Crystal & Symmetry & Theory & Remark & Mixing energy relative to LiCdAs and LiZnAs in the F-43m structure [meV/atom] \\
\hline
CdZnLi2As2 & P-4m2, No. 115 & rSCAN & doubtful: it includes the strain energy of another functional's geometry & 9.188 \\